elpasolite YNaCs2Br6 (space group Fm-3m, No. 225); r2SCAN+rVV10; net magnetization: 0.00 μ_B/atom
Al4CoFe4W (space group P4/nmm, No. 129); r2SCAN; net magnetization: 0.00 μ_B/atom
IrAg2K2O4 (space group C2/m, No. 12); r2SCAN; net magnetization: 0.00 μ_B/atom
Be2SiC2 (space group P42/nmc, No. 137); r2SCAN; net magnetization: 0.00 μ_B/atom
SnAs2 (space group P-3m1, No. 164); r2SCAN; net magnetization: 0.00 μ_B/atom
Ca2H13B3 (space group I-4m2, No. 119); r2SCAN; net magnetization: 0.00 μ_B/atom
Pt2PaGd (space group Pmmn, No. 59); r2SCAN; net magnetization: 0.00 μ_B/atom
Nb2ZrH4 (space group Fd-3m, No. 227); r2SCAN; net magnetization: 0.00 μ_B/atom
TlNbSe2 (space group P-6m2); r2SCAN; net magnetization: 0.00 μ_B/atom
MgBe5N4 (space group R3m); HSEsol; net magnetization: 0.00 μ_B/atom
sodium manganese dioxide (space group Pmmn, No. 59); PBE; net magnetization: 0.00 μ_B/atom
InGe3Te (space group P-3m1, No. 164); r2SCAN+rVV10; net magnetization: 0.00 μ_B/atom
ThFe4Sm3O12 (space group P1, No. 1); HSE06 (remark: 4f moments left out); net magnetization: 0.05 μ_B/atom
InZn2NaTe4 (space group R-3m, No. 166); r2SCAN; net magnetization: 0.00 μ_B/atom
TaSbO4F2 (space group Ima2, No. 46); r2SCAN; net magnetization: 0.00 μ_B/atom
titanium(III) oxyfluoride (space group C2/m, No. 12); r2SCAN (remark: the magnetic order is undecided); net magnetization: 0.00 μ_B/atom
CdCu6O8 (space group Fm-3m, No. 225); r2SCAN (remark: the magnetic order is undecided); net magnetization: 0.09 μ_B/atom
Co4YB4 (space group P42/nmc, No. 137); r2SCAN (remark: the magnetic order is undecided); net magnetization: 0.00 μ_B/atom
UAl2 (space group Fd-3m); r2SCAN; net magnetization: 0.00 μ_B/atom
bismuth oxysulfide (space group Pnma, No. 62); r2SCAN+rVV10; net magnetization: 0.00 μ_B/atom
Mg3CaBa2P4 (space group P-4m2, No. 115); HSEsol; net magnetization: 0.00 μ_B/atom
Bi2SeSF2 (space group P4/nmm, No. 129); HSE06+D3; net magnetization: 0.00 μ_B/atom
zinc perrhenate (space group P-3m1, No. 164); optB86b-vdW; net magnetization: 0.00 μ_B/atom
ordered Rb0.5Li0.5MnP (space group P4mm, No. 99); r2SCAN+rVV10; net magnetization: 0.00 μ_B/atom
Ir3YbB2 (space group P6/mmm, No. 191); r2SCAN; net magnetization: 0.00 μ_B/atom
CaZrSiO5 (space group C2/c); r2SCAN; net magnetization: 0.00 μ_B/atom
SrZn2Ga2 (space group I4/mmm); r2SCAN; net magnetization: 0.00 μ_B/atom
Si3B4O12 (space group C2, No. 5); PBE; net magnetization: 0.00 μ_B/atom
strontium manganite (space group Pm-3m, No. 221); r2SCAN; net magnetization: 0.00 μ_B/atom
Pb2Eu6NF (space group Fm-3m, No. 225); r2SCAN; net magnetization: 4.20 μ_B/atom
lanthanum ditelluride (space group Pma2, No. 28); r2SCAN+rVV10; net magnetization: 0.00 μ_B/atom
CaMgRh3Si (space group R-3m); r2SCAN; net magnetization: 0.00 μ_B/atom